low-density amorphous InGaZnO4 (4.75 g/cm³), In atom (neighbours O at 2.02, 2.06, 2.07 and 2.11 Å; nearest metal Ga at 3.13 Å; 2.48 Å from the defect) at an O vacancy (charge +2; the missing O was bonded to 1 In and 2 Ga; nearest metals In at 2.5 Å, Ga at 2.6 Å, Ga at 2.8 Å, Zn at 3.3 Å and Zn at 3.3 Å) / DFT-r2SCAN (remark: not checked against measurements; a learned potential made the glass; without the cell's charged background, about 0.2 eV higher per unit of positive charge; with the core hole its sign may differ) / initial-state In 1s binding energy relative to the average for indium in the defect-free film 0.85 eV / initial-state In 1s core-level shift (CLS) from the same atom's binding energy in the pristine structure 0.61 eV